First-principles data

ωB97M-V//ωB97X-D3(BJ) run on gas-phase dissociation isoprene⁺ → CH2CHCCH2 + CH3⁺, parent molecule: 2-methyl-1,3-butadiene (remark: not checked against measurements) finished: 0 K dissociation energy = 5.00 eV
PBEsol + dilute-defect thermodynamics run on yttrium monosilicide (#63), Y self-interstitial, lowest-energy non-dumbbell interstitial found, in an open site (remark: not checked against measurements) finished: E_f^eff (300 °C, stoichiometric) = 6.17 eV, Arrhenius formation energy at 300 °C in Si-rich material (0.2 at.% excess Si) = 7.43 eV, Arrhenius formation energy at 300 °C in Y-rich material (0.2 at.% excess Y) = 3.88 eV
r2SCAN+rVV10//rev-vdW-DF2 run on CH3CO(ads) → CH2CO(ads) + H(ads) on the Rh(111) surface (remark: the same calculation in rev-vdW-DF2 missed its lab check; the slab's lower magnetic state isn't used) finished: energy barrier for the surface reaction from the adsorbed initial state = 0.68 eV
r2SCAN + Landauer transport run on Σ21 (541)[-111] symmetric tilt grain boundary in fcc Al (remark: this method missed its lab check) finished: specific resistance = 0.364 fΩ m², mean reflection coefficient for electrons = 33.4 %, Landauer conductance per unit area = 0.9170 ×10¹⁵ S/m²
HSE06 ΔSCF on r2SCAN geometries run on alpha-quartz silica (#154), F interstitial defect, charge -1, atom: F with 1 Si at 1.72 Å, part of the defect (remark: such values missed their lab check, which had only other elements) finished: F 1s core-level binding energy shift relative to substitutional F on the O site in charge state +1 = -7.36 eV
HSE06 ΔSCF on r2SCAN+rVV10 geometries run on bare Si(100), with buckled dimers (p(2×2)), Si atom (bonded to 3 H and N) of intact adsorbed SiH3(NMe2), coverage 0.85 per nm² (remark: not checked against measurements; at best metastable, as a reacted form is lower) finished: core-level Si 2p3/2 binding-energy shift (relative to Si bonded to 3 H and N in gaseous SiH3(NMe2)) = -0.40 eV
TASK run on oxygen vacancy near the a-Al2O3/a-In3GaZn2O8 interface, 1.1 Å from interface 1 in a-In3GaZn2O8, coordinated by 1 Ga, 1 In and 1 Zn (remark: one site in one model; shallow levels aren't counted; a lower structure may be missing) finished: only stable charge state within the gap of amorphous In3GaZn2O8 = 2 e
r2SCAN-D4//PBE0-D3(BJ) run on the gas-phase reaction Al(MeCp)I2 → AlHI2 + cyclo[C(CH2)CHCHCHCH] (remark: not checked against measurements) finished: ΔH_r(T = 298 K) = 209.1 kJ/mol